Computed values

[r2SCAN+rVV10] monoclinic C₈H₈CuN₁₄O₄ (P2₁/c): mean Bader charge (Cu) = 1.21 e, mean Bader charge (C) = 1.25 e, mean Bader charge (O) = -1.24 e, mean Bader charge (N) = -0.66 e, mean Bader charge (H) = 0.39 e
[r2SCAN meta-GGA] V3Rh4Ga (P21): mean Bader charge (V) = 1.14 e, mean Bader charge (Rh) = -0.95 e, mean Bader charge (Ga) = 0.37 e
[r2SCAN meta-GGA] monoclinic Y₆C₃Se₂ (C2/m): mean Bader charge (Y) = 1.70 e, mean Bader charge (C) = -2.38 e, mean Bader charge (Se) = -1.53 e
[r2SCAN meta-GGA] rhombohedral Fe₉Hf₂La (R3̄m): mean Bader charge (La) = 1.24 e, mean Bader charge (Hf) = 1.34 e, mean Bader charge (Fe) = -0.44 e